Computed values

C<sub>22</sub>H<sub>10</sub>F<sub>8</sub> (space group P2<sub>1</sub>/c) / r²SCAN+rVV10 / nearest neighbours (C–H) 1.08 Å / nearest neighbours (C–F) 1.33 Å / nearest neighbours (C–C) 1.37 Å
Sn<sub>3</sub>Y<sub>5</sub> (space group P6<sub>3</sub>/mcm) / DFT-r2SCAN / nearest neighbours (Y–Sn) 3.08 Å
Ru<sub>2</sub>Y<sub>5</sub>O<sub>12</sub> (space group C2/m) / DFT-r2SCAN / calculated least direct gap slope with log volume -0.51 eV / log moment slope with log volume 0.26 / hydrostatic bulk modulus 172 GPa
Ir<sub>2</sub>VNb<sub>5</sub> (space group P-4m2) / DFT-r2SCAN / unscreened plasma energy of free electrons 4.00 eV / least unscreened plasma energy over polarisations 3.88 eV / lowest plasmon 16.29 eV / plasmonic quality −ε1/ε2 at 633 nm 0.08 / sunlight absorbed by an opaque piece 34 % / daylight through a 10 nm film 11 %
Tl2BaWF8 (space group P-1) / r²SCAN+U / mean Bader charge (Tl) 0.88 e / mean Bader charge (Ba) 1.74 e / mean Bader charge (W) 2.74 e / mean Bader charge (F) -0.78 e
SnRu<sub>2</sub>Ce<sub>2</sub> (space group Cmmm) / DFT-r2SCAN / states at the Fermi level per eV per atom of its element (Ce 5d) 0.47 / states at the Fermi level per eV per atom of its element (Ce 4f) 0.65 / states at the Fermi level per eV per atom of its element (Ru 4d) 0.26 / states at the Fermi level per eV per atom of its element (Sn 5s) 0.008 / states at the Fermi level per eV per atom of its element (Sn 5p) 0.37
Ni<sub>2</sub>CoScC (space group P4/mmm) / DFT-r2SCAN / electrons per atom (filled shells, C 2p) 3.7 / band centre from the Fermi level (filled shells, C 2p) -5.48 eV
AuCs<sub>4</sub>I<sub>3</sub> (space group Cmmm) / r²SCAN+rVV10 / energy above hull 66 meV/atom / cohesive energy 2.78 eV/atom / density 4.27 g/cm³ / formation energy with spin-orbit coupling -1.340 eV/atom
La2ScPd3Ge4 (space group P-4m2) / DFT-r2SCAN / states at the Fermi level per eV per atom of its element (La 5d) 0.39 / states at the Fermi level per eV per atom of its element (La 4f) 0.074 / states at the Fermi level per eV per atom of its element (Sc 3d) 0.56 / states at the Fermi level per eV per atom of its element (Pd 4d) 0.24 / states at the Fermi level per eV per atom of its element (Ge 4s) 0.040 / states at the Fermi level per eV per atom of its element (Ge 4p) 0.34
Li<sub>5</sub>CmO<sub>5</sub> (space group C2/m) / DFT-r2SCAN / nearest neighbours (Li–O) 1.92 Å / nearest neighbours (Cm–O) 2.05 Å
YPa4S5 (space group I4/m) / DFT-r2SCAN / calculated band gap 0.0 eV
Ce<sub>3</sub>NaRb<sub>3</sub>S<sub>8</sub> (space group R-3m) / r²SCAN+rVV10 shifted to the HSE06 gap / refractive index at 589 nm (across c) 3.02 / refractive index at 589 nm (along c) 2.33
Zn<sub>2</sub>AuTi<sub>2</sub> (space group P4/mbm) / DFT-r2SCAN / states at the Fermi level per eV per atom of its element (Ti 3d) 1.27 / states at the Fermi level per eV per atom of its element (Au 5d) 0.11 / states at the Fermi level per eV per atom of its element (Zn 3d) 0.020
Al<sub>12</sub>Re (space group Im-3) / DFT-r2SCAN / elastic constant (C11) 211 GPa / elastic constant (C12) 52.7 GPa / elastic constant (C44) 90.6 GPa
CuY<sub>4</sub>O<sub>7</sub> (space group C2/m) / r²SCAN+U / net moment 0.0 μB per atom
Nb<sub>3</sub>SnS<sub>6</sub> (space group P6<sub>3</sub>22) / DFT-r2SCAN / electrons per atom (filled shells, Sn 5s) 1.9 / band centre from the Fermi level (filled shells, Sn 5s) -5.82 eV / electrons per atom (filled shells, Sn 5p) 1.5 / electrons per atom (filled shells, Nb 4d) 4.1 / electrons per atom (filled shells, S 3p) 4.4 / band centre from the Fermi level (filled shells, S 3p) -3.67 eV
ZnCuNa<sub>2</sub>F<sub>8</sub> (space group Cmmm) / DFT-r2SCAN / plasma frequency 0.84 eV / rms Fermi velocity 0.90 ×10⁵ m/s / resistivity times mean free path 65.7 ×10⁻¹⁶ Ω m² / lowest plasma frequency 0.37 eV / highest plasma frequency 1.19 eV / resistivity times mean free path along best axis 33.8 ×10⁻¹⁶ Ω m²
Tl3Y3NpS8 (space group R-3m) / r²SCAN+rVV10 / energy above hull 19 meV/atom / cohesive energy 5.05 eV/atom / density 5.54 g/cm³ / formation energy with spin-orbit coupling -1.707 eV/atom
TiAgTlF<sub>6</sub> (space group P3) / DFT-r2SCAN / nearest neighbours (Ti–F) 1.87 Å / nearest neighbours (Ag–F) 2.45 Å / nearest neighbours (Tl–F) 2.76 Å
InCuMg<sub>2</sub> (space group I4/mmm) / DFT-r2SCAN / energy of formation 0.0 eV per atom
RbFePuS3 (space group P21/m) / r²SCAN+rVV10 / band centre from the Fermi level (filled shells, Pu 5f) -0.98 eV / electrons per atom (filled shells, S 3p) 4.7 / band centre from the Fermi level (filled shells, S 3p) -3.35 eV
NiCoZrMg (space group F-43m) / DFT-r2SCAN / energy of formation -0.2 eV per atom
SnAlY<sub>2</sub> (space group P2<sub>1</sub>/m) / DFT-r2SCAN / volume 26 Å³ per atom
InBaTe<sub>2</sub> (space group P2<sub>1</sub>/c) / DFT-HSE06 / calculated band gap with spin-orbit coupling 0.00 eV
Sc<sub>4</sub>NBrCl<sub>4</sub> (space group C2/m) / DFT-r2SCAN / mean Bader basin volume (Sc) 11.1 Å³ / mean Bader basin volume (N) 16.0 Å³ / mean Bader basin volume (Br) 31.3 Å³ / mean Bader basin volume (Cl) 27.1 Å³
SnCo<sub>3</sub>Sc<sub>2</sub> (space group P6<sub>3</sub>/mmc) / DFT-r2SCAN / nearest neighbours (Co–Co) 2.35 Å / nearest neighbours (Co–Sn) 2.65 Å / nearest neighbours (Sc–Co) 2.95 Å
Al<sub>5</sub>Au<sub>3</sub>Sr<sub>2</sub> (space group Ibam) / DFT-r2SCAN / absorption of a small sphere in water (400 to 700 nm) 24 μm²/μm³ / absorption of a small sphere in water (700 to 1350 nm) 5.5 μm²/μm³
Nb<sub>2</sub>C (space group Pnma) / DFT-r2SCAN / resistivity times mean free path along worst axis 44.8 ×10⁻¹⁶ Ω m²
C12H9ClN2O4S (space group Cc) / r²SCAN+rVV10 shifted to the HSE06 gap / refractive index at long wavelengths 1.82 / electronic permittivity 3.33 / refractive index at 589 nm 1.89 / birefringence at long wavelengths 0.357 / birefringence at 589 nm 0.407 / Abbe number 15
Al<sub>12</sub>NiY<sub>4</sub> (space group Im-3m) / DFT-r2SCAN / states at the Fermi level per eV per atom of its element (Y 4d) 0.46 / states at the Fermi level per eV per atom of its element (Ni 3d) 0.23 / states at the Fermi level per eV per atom of its element (Al 3p) 0.16
Ir<sub>4</sub>BaSe<sub>8</sub> (space group C2/m) / DFT-r2SCAN / gap slope with pressure -0.1 meV/GPa / calculated gap slope with log volume 0.01 eV / calculated least direct gap slope with log volume -0.93 eV / hydrostatic bulk modulus 97.4 GPa
AcKSeS (space group R3m) / r²SCAN+rVV10 / field gradient Vzz (Se) 0.89 ×10²¹ V/m² / field gradient's asymmetry (Se) 0.00 / field gradient Vzz (S) -0.032 ×10²¹ V/m² / field gradient's asymmetry (S) 0.00 / quadrupole coupling size (S) 0.053 MHz / highest NQR line (S) 0.027 MHz